DFT results

compound & space group & method & result \\
\hline
Sr$_6$Ni$_5$O$_{15}$ & R32 & r2SCAN+U & mean vibrational wavenumber of the Sr sublattice 134 cm-1; mean vibrational wavenumber of the Ni sublattice 333 cm-1; mean vibrational wavenumber of the O sublattice 422 cm-1 \\
Ag$_2$MnSnS$_4$ & I$\bar{4}$ & r2SCAN and HSE06 & position of the strongest infrared absorption band 274 cm-1; infrared intensity I$_{IR}$ of the strongest IR-active phonon 546 km/mol; IR intensity summed over all modes 1908 km/mol; highest longitudinal-optic (LO) polar mode frequency 366 cm-1 \\